1. monoclinic In8Al2As8BiSb [Pm]: GGA-PBEsol energy of mixing from In4AlAs4Sb and In4AlAs4Bi in the R3m structure 0.279 meV/atom